Computed values

the Si–N bond-breaking reaction of SiF3-N(SiH3)2 (a cluster representing silicon nitride) with HF and acetic acid in water (3 further explicit waters, etchant at 1 mol/L, its parts already together, associative path) was studied in PBE0-D3(BJ)/SMD//B3LYP-D4 (remark: this method missed its lab check; another of the molecules may react from a side branch more easily; ωB97M-V's Si-N barriers are far below those from measured etch rates), where its Gibbs energy barrier at 25 °C (largest rise from the reactants or any minimum reached first) equals 34.1 kJ/mol.
Within LC-ωPBE-D3(BJ)/SMD//B3LYP-D4, the aqueous cleavage of the Si-O bond of Si(OH)-O at a corner of the cube Si8O12, whose other corners bear H (a cluster model of SiO2) by HF with H3O⁺ (3 further explicit waters, etchant at 1 mol/L, its parts already together, an alternative to the lowest path found, associative path) (remark: this method missed its lab check) is found to have a Gibbs energy barrier at 25 °C (largest rise from the reactants or any minimum reached first) of 76.2 kJ/mol.
the aqueous cleavage of the Si-H bond of Si(SiH3)2F-H (a cluster model of silicon) by NH2O⁻ (3 further explicit waters, etchant at 1 mol/L, an alternative to the lowest path found, associative path) was studied in ωB97M-V/SMD//B3LYP-D4 (remark: this method missed its lab check; rough, as a constrained structure stands in for a saddle), where its Gibbs energy barrier at 25 °C (largest rise from the reactants or any minimum reached first) equals 82.7 kJ/mol.
the aqueous cleavage of the Si-Si bond of Si(OH)2-Si on an edge of a ten-atom cage cut from silicon and capped with H, as on a (100) face (a cluster model of silicon) by HF with H3O⁺ (3 further explicit waters, etchant at 1 mol/L, its parts already together, associative path) was studied in ωB97M-V/C-PCM//B3LYP-D4 (remark: this method missed its lab check; a lower path may exist), where its Gibbs energy barrier at 25 °C (largest rise from the reactants or any minimum reached first) equals 103.0 kJ/mol and its log10 of the Eyring rate per bond in s⁻¹ (25 °C, 1 mol/L of preassociated etchant) equals -5.2.
neutral aqueous hydrolysis of TaO(OH)2–OTaO(OH)2 (a cluster mimicking Ta2O5) at the Ta–O bond (1 further explicit water, in pure water, hydrolysis) was studied in PBE0-D3(BJ)/SMD//B3LYP-D4 (remark: this method missed its lab check; rough, as its top isn't a saddle; the metal has fewer neighbors than in many solids, so may react far more easily than its film; the metal may hold too few waters; ωB97M-V's barriers on metals are below measured ones; forms with a further bridge, which can be much lower, were left out), where its Gibbs energy barrier at 25 °C (largest rise from the reactants or any minimum reached first) equals 46.6 kJ/mol and its log10 of the Eyring rate per bond in s⁻¹ (25 °C, in pure water) equals 4.6.
Within r²SCAN-D4/SMD//B3LYP-D4, the aqueous cleavage of the Si-Si bond of SiF3-SiH2PH2 (a cluster model of phosphorus-doped silicon) by F⁻ (3 further explicit waters, etchant at 1 mol/L, an alternative to the lowest path found, associative path) (remark: this method missed its lab check; rough, as a constrained structure stands in for a saddle) is found to have a Gibbs energy barrier at 25 °C (largest rise from the reactants or any minimum reached first) of 67.0 kJ/mol.
Within PBE0-D3(BJ)/SMD//B3LYP-D4, the aqueous cleavage of the Ti-N bond of Ti(OOH)(OH)2-NHTi(OH)3 (a cluster model of titanium nitride in peroxide) by HF (3 further explicit waters, etchant at 1 mol/L, a path on which the metal first binds the new group) (remark: this method missed its lab check; the metal has fewer neighbors than in many solids, so may react far more easily than its film; the metal may hold too few waters; ωB97M-V's barriers on metals are below measured ones; forms with a further bridge, which can be much lower, were left out) is found to have a Gibbs energy barrier at 25 °C (largest rise from the reactants or any minimum reached first) of 22.2 kJ/mol and a log10 of the Eyring rate per bond in s⁻¹ (25 °C, 1 mol/L of etchant) of 8.9.
Within PBE0-D3(BJ)/SMD//B3LYP-D4, the aqueous cleavage of the Al-O bond of AlCl2(H2O)-OAl(OH)2(H2O) (a cluster model of Al2O3) by HF (3 further explicit waters, etchant at 1 mol/L, a path on which the metal first binds the new group) (remark: this method missed its lab check; the metal has fewer neighbors than in many solids, so may react far more easily than its film; the metal may hold too few waters; ωB97M-V's barriers on metals are below measured ones; forms with a further bridge, which can be much lower, were left out) is found to have a Gibbs energy barrier at 25 °C (largest rise from the reactants or any minimum reached first) of 47.8 kJ/mol and a log10 of the Eyring rate per bond in s⁻¹ (25 °C, 1 mol/L of etchant) of 4.4.